Simulation summary

Within r2SCAN+rVV10, the (010) facet of CuCoV (Imm2) (d_slab = 7.0 Å) is found to have a surface energy of 3.34 J/m2.
Y2Ca2CAs2 (P-6m2) was studied in PBEsol, where its formation energy from the elements equals -0.63 eV/atom.
Within PBE, GeSb2Te4 (R-3m) (remark: doubtful) is found to have a DOS within ~0.2 eV of EF of 0.323 states/eV per atom.
Within PBE, an aluminum-on-silicon substitution in Si4GeC3 (P-43m) (6.25% Al doping) is found to have a unit cell dimension a of 4.695 Å, an average nearest-neighbor distance at the 4-coordinate dopant site of 2.142 Å and a lattice volume change on a per-atom basis of 0.602 %.
Within optB88-vdW, the (001) facet of C54 titanium digermanide (Fddd) (d_slab = 13.1 Å) is found to have an E_vac − EF of 4.13 eV.
magnesium orthotellurate (R-3) was studied in PBE, where its calculated bandgap equals 3.18 eV.
Within MACE-MPA-0 (machine-learned potential), an indium-on-aluminum substitution in D03 triiron aluminide (1 out of 8) is found to have a substitution energy E_sub of 1.62 eV.
NiPdCo (I4mm) was studied in PBE, where its single-crystal elastic constant C12 equals 86.70 GPa, its single-crystal elastic constant C13 equals 152.6 GPa, its single-crystal elastic constant C33 equals 243.8 GPa, its single-crystal elastic constant C44 equals 111.3 GPa and its highest spin moment of any atom equals 1.855 μ_B.
A zirconium-on-scandium substitution (site 2 of 3) in GaSc6N7 (Immm) (8.33% Zr doping) was studied in PBE, where its calculated maximum bandgap in the neighbourhood of the Fermi energy equals 0.218 eV and its calculated E_LUMO − E_HOMO equals 0.000 eV.
Within PET-MAD-S 1.6 (machine-learned potential), Zn4AuY (P6/mmm) is found to have a formation energy from the elements of -0.42 eV/atom.
Within revPBE, the (10-10) surface of hcp Hf (P63/mmc) (8.2 Å film) is found to have an E_vac − EF of 3.75 eV. Measurements on Hf (hcp, P63/mmc) find a work function of 3.9 eV (photoemission).
Within PBE, a neutral vanadium-site vacancy in VTa2C3 (P-3m1) (24 atoms per supercell) is found to have a DOS within ~0.4 eV of EF of 0.324 states/eV per atom.